We ran DFT-r2SCAN on Sr6CuAg2 (No. 12) and found that its unscreened free-carrier plasma energy ħω_p is 2.78 eV, its minimum principal-axis bare plasma energy ħω_p,min is 2.67 eV, its lowest plasmon excitation energy is 4.47 eV, its width of the transparency window above the plasmon is 0.00 eV, its −Re(ε)/Im(ε) at a wavelength of 633 nm is 1.6 and its absorptance averaged over the solar spectrum in the opaque limit is 32 %.

We ran DFT-r2SCAN on LaRuAl5 (No. 123) and found that its unscreened free-carrier plasma energy ħω_p is 4.56 eV, its minimum principal-axis bare plasma energy ħω_p,min is 3.71 eV, its lowest plasmon excitation energy is 15.01 eV, its absorptance averaged over the solar spectrum in the opaque limit is 44 %, its visible light transmission (VLT) through a 10 nm film is 29 % and its spectral extent of optical hyperbolicity is 0.00 eV.

When SrPd4AlSn2 (R-3m) is calculated with DFT-r2SCAN, the unscreened free-carrier plasma energy ħω_p is 5.59 eV, the minimum principal-axis bare plasma energy ħω_p,min is 3.71 eV, the lowest plasmon excitation energy is 11.95 eV, the −Re(ε)/Im(ε) at a wavelength of 633 nm is 0.68, the absorptance averaged over the solar spectrum in the opaque limit is 35 % and the visible light transmission (VLT) through a 10 nm film is 41 %.

When ScMgCu4 (No. 216) is calculated with DFT-r2SCAN, the unscreened free-carrier plasma energy ħω_p is 4.75 eV, the lowest plasmon excitation energy is 12.15 eV, the −Re(ε)/Im(ε) at a wavelength of 633 nm is 0.60, the absorptance averaged over the solar spectrum in the opaque limit is 31 %, the visible light transmission (VLT) through a 10 nm film is 29 % and the average interband ε₂ between 800 and 2500 nm is 52.

When LaNiP (I41md) is calculated with DFT-r2SCAN, the unscreened free-carrier plasma energy ħω_p is 1.86 eV, the minimum principal-axis bare plasma energy ħω_p,min is 1.72 eV, the lowest plasmon excitation energy is 14.50 eV, the absorptance averaged over the solar spectrum in the opaque limit is 53 %, the visible light transmission (VLT) through a 10 nm film is 30 % and the spectral extent of optical hyperbolicity is 0.00 eV.

We ran r²SCAN+rVV10 on Cu2SnTe4 (No. 121) and found that its unscreened free-carrier plasma energy ħω_p is 3.65 eV, its minimum principal-axis bare plasma energy ħω_p,min is 3.50 eV, its lowest plasmon excitation energy is 15.70 eV, its absorptance averaged over the solar spectrum in the opaque limit is 56 %, its visible light transmission (VLT) through a 10 nm film is 62 % and its spectral extent of optical hyperbolicity is 0.00 eV.

When Ca2PdPt4Sb3 (P-4m2) is calculated with DFT-r2SCAN, the unscreened free-carrier plasma energy ħω_p is 4.11 eV, the minimum principal-axis bare plasma energy ħω_p,min is 2.70 eV, the lowest plasmon excitation energy is 13.63 eV, the −Re(ε)/Im(ε) at a wavelength of 633 nm is 0.33, the absorptance averaged over the solar spectrum in the opaque limit is 44 % and the visible light transmission (VLT) through a 10 nm film is 38 %.

We ran r²SCAN+rVV10 on BaSn2Bi (No. 63) and found that its unscreened free-carrier plasma energy ħω_p is 3.48 eV, its minimum principal-axis bare plasma energy ħω_p,min is 2.43 eV, its lowest plasmon excitation energy is 11.08 eV, its absorptance averaged over the solar spectrum in the opaque limit is 44 %, its visible light transmission (VLT) through a 10 nm film is 21 % and its spectral extent of optical hyperbolicity is 0.00 eV.

We ran DFT-r2SCAN on Sr2MgPt4Sn3 (No. 115) and found that its unscreened free-carrier plasma energy ħω_p is 4.46 eV, its minimum principal-axis bare plasma energy ħω_p,min is 3.73 eV, its lowest plasmon excitation energy is 11.99 eV, its −Re(ε)/Im(ε) at a wavelength of 633 nm is 0.62, its absorptance averaged over the solar spectrum in the opaque limit is 37 % and its visible light transmission (VLT) through a 10 nm film is 39 %.

When ScHf3Zr3N8 (No. 166) is calculated with DFT-r2SCAN, the unscreened free-carrier plasma energy ħω_p is 5.42 eV, the minimum principal-axis bare plasma energy ħω_p,min is 5.36 eV, the lowest plasmon excitation energy is 14.64 eV, the absorptance averaged over the solar spectrum in the opaque limit is 46 %, the visible light transmission (VLT) through a 10 nm film is 77 % and the spectral extent of optical hyperbolicity is 0.00 eV.

We ran DFT-r2SCAN on RhBi (No. 62) and found that its unscreened free-carrier plasma energy ħω_p is 3.39 eV, its minimum principal-axis bare plasma energy ħω_p,min is 3.02 eV, its lowest plasmon excitation energy is 17.72 eV, its absorptance averaged over the solar spectrum in the opaque limit is 45 %, its visible light transmission (VLT) through a 10 nm film is 24 % and its spectral extent of optical hyperbolicity is 0.00 eV.

When LaRhCuP2 (No. 119) is calculated with DFT-r2SCAN, the unscreened free-carrier plasma energy ħω_p is 3.81 eV, the minimum principal-axis bare plasma energy ħω_p,min is 3.62 eV, the lowest plasmon excitation energy is 15.92 eV, the interband transition threshold is 0.37 eV, the absorptance averaged over the solar spectrum in the opaque limit is 48 % and the visible light transmission (VLT) through a 10 nm film is 29 %.